clean m-HfO2(-111), surface Hf atom (bonded to 6 O, and to F of the adsorbate; 1.0 Å below the adsorbate-free surface's top heavy atom; one of 2 alike) beside the adsorbed product of the step MoF6 → MoF5* + F*, coverage 0.76 per nm² | HSE06 ΔSCF on r²SCAN+rVV10 geometries (remark: its lab check passed, but had no case like this; its calibration, in a metal, may not carry over; the product may have lower forms; less sure for a transition metal in a compound) | binding energy E_b of the hafnium 4f7/2 level with respect to the vacuum level of the surface without adsorbates (calibrated to one measured line) 22.03 eV